{"compound": "trigonal N6 Nb3 Ti2 V1", "space_group": "P3m1, No. 156", "system": "+2% isotropic strain within the (0001) plane", "method": "PET-OMat-S (machine-learned potential)", "volume [Å³/atom]": 10.3}